Simulation summary

When neutral V$_{Co}$ in Co$_{2}$RuW [P4/mmm, #123] (32-atom supercell) is calculated with r2SCAN+rVV10, the density of states within about 0.4 eV of the Fermi level is 0.791 states/eV per atom.
When Cd substituting for Al (site 1 of 5) in InAl5AsSb5 [P3m1] (1 in 20) is calculated with HLE16 (remark: doubtful: the moment doesn't fit the electron count, so bands are partly filled on this k-mesh), the net spin moment of the cell is 0.554 μB and the largest spin moment on one atom is 0.088 μB.